DFT-r2SCAN run on CoGaAl (space group Pnma) finished: bulk resistivity times mean free path along the axis where the product is largest = 28.8 ×10⁻¹⁶ Ω m²
DFT-r2SCAN run on orthorhombic Ba2Pt5Ag5 (space group Pmmm) finished: bulk resistivity times mean free path along the axis where the product is largest = 22.7 ×10⁻¹⁶ Ω m²
DFT-r2SCAN run on tetragonal MnNi9Zn2 (space group P4/mmm) finished: bulk resistivity times mean free path along the axis where the product is largest = 10.6 ×10⁻¹⁶ Ω m², spin polarization of the current = 39 %
r²SCAN+rVV10 run on hexagonal In2Nb3Se4S2 (space group P-6m2) finished: bulk resistivity times mean free path along the axis where the product is largest = 115 ×10⁻¹⁶ Ω m²
DFT-r2SCAN run on tetragonal TaNb14Sb (space group P4/mmm) finished: bulk resistivity times mean free path along the axis where the product is largest = 8.11 ×10⁻¹⁶ Ω m²
r²SCAN+rVV10 run on orthorhombic Y5Pd2Te2 (space group Cmce) finished: bulk resistivity times mean free path along the axis where the product is largest = 44.8 ×10⁻¹⁶ Ω m²
DFT-r2SCAN run on hexagonal Ta3C2As (space group P6_3/mmc) finished: bulk resistivity times mean free path along the axis where the product is largest = 15.9 ×10⁻¹⁶ Ω m²
r²SCAN+rVV10 run on orthorhombic BaPdSnSb (space group Cmcm) finished: bulk resistivity times mean free path along the axis where the product is largest = 47.4 ×10⁻¹⁶ Ω m²
DFT-r2SCAN run on Y5ZnIn4 (space group P4/mmm) finished: bulk resistivity times mean free path along the axis where the product is largest = 74.0 ×10⁻¹⁶ Ω m²
DFT-r2SCAN run on VMn3Ir12 (space group P4/mmm) finished: bulk resistivity times mean free path along the axis where the product is largest = 13.7 ×10⁻¹⁶ Ω m², spin polarization of the current = 8 %
DFT-r2SCAN run on orthorhombic Ca2Ni3Ge5 (space group Ibam) finished: bulk resistivity times mean free path along the axis where the product is largest = 22.1 ×10⁻¹⁶ Ω m²
r²SCAN+rVV10 run on orthorhombic Ca3Pd2Bi3 (space group Cmcm) finished: bulk resistivity times mean free path along the axis where the product is largest = 57.5 ×10⁻¹⁶ Ω m²
DFT-r2SCAN run on tetragonal La6Sn3O2 (space group I4/mmm) finished: bulk resistivity times mean free path along the axis where the product is largest = 143 ×10⁻¹⁶ Ω m²
DFT-r2SCAN run on tetragonal YB4 (space group P4/mbm) finished: bulk resistivity times mean free path along the axis where the product is largest = 40.2 ×10⁻¹⁶ Ω m²
DFT-r2SCAN run on YScNi2 (space group Amm2) finished: bulk resistivity times mean free path along the axis where the product is largest = 22.5 ×10⁻¹⁶ Ω m²
DFT-r2SCAN run on HfTi2Fe4As4 (space group Pm) finished: bulk resistivity times mean free path along the axis where the product is largest = 85.9 ×10⁻¹⁶ Ω m²